Calculated properties

Task: estimate the Stillinger-Weber (force field) result for a sheet of WSeTe (biaxially strained in plane by +4.5%) (remark: without LO-TO splitting).
Answer: ω_max(Γ) 344 cm^-1

Task: estimate the DFT-r2SCAN result for AgCd (space group Fd-3m).
Answer: density of states within about 0.2 eV of the Fermi energy 0.247 states/eV per atom and average Fermi velocity 15.26 10⁵ m/s

Task: estimate the DFT-PBEsol result for NbTi3O8 (space group P2/m) (-0.5% biaxial strain in the (010) plane) (remark: doubtful).
Answer: density of states within about 0.4 eV of the Fermi energy 0.330 states/eV per atom

Q: What does r²SCAN+rVV10 give for cubic MoOs2Al (space group Fm-3m) (remark: without LO-TO splitting)?
A: The ω_max(Γ) is 325 cm^-1.